BaTiO3 (barium metatitanate) (space group P4mm), tetragonal perovskite structure, in tension along [001], other stresses relaxed
functional: PBEsol
remark: in r2SCAN the structure is unstable, or nearly so, even before it's strained
Cauchy stress at 12.5% tensile strain: 3.97 GPa
Cauchy stress at 15% tensile strain: 3.85 GPa

N vacancy near the Si3N4/polar-Al0.25Ga0.75N interfaces, 3.9 Å into the Al0.25Ga0.75N from interface 1, the metal face, (0001), of Al0.25Ga0.75N against Si3N4, total charge +2, reaction: H in the N vacancy → the vacancy + H on a nearby anion
functional: HSE06 + transition-state theory with a kT/h prefactor
remark: one path at one site in one model; not checked against measurements
log10(k_forward [s⁻¹]), ZPE included, at 125 °C: -15.5
log10(k_forward [s⁻¹]), ZPE included, at 400 °C: -3.7